Compound & Case & Theory & Result \\
\hline
the gas-phase ligand exchange RhCl(CO)2 + SiF4 → RhF(CO)2 + SiClF3 & - & ωB97X-D3(BJ) & length of the newly formed Rh–F bond in the first product 1.90 angstrom; Mayer bond order (MBO) of the newly formed Rh–F bond in the first product 0.62; first product's Hirshfeld charge on rhodium 0.34 e; r(Si–Cl) for the bond formed in the second product 2.00 angstrom; BO_Mayer(Si–Cl) of the new bond in product 2 1.28; Hirshfeld charge on Si in the second product 0.59 e \\
intermediate in the gas-phase protonolysis reaction RhF6 + HCl → RhClF5 + HF & quartet, whose only reacting bonds are the old Rh-F and the new H-F & ωB97X-D3(BJ) & d(Rh–F) for the bond broken by the reaction 2.11 angstrom; Mayer bond index of the Rh-F bond that the reaction cleaves 0.36; d(H–Cl) for the bond broken by the reaction 1.88 angstrom; Mayer bond index of the H-Cl bond that the reaction cleaves 0.24; separation of the rhodium and chlorine atoms between which the reaction forms a bond 3.63 angstrom; MBO(Rh–Cl) for the bond formed during the reaction 0.02 \\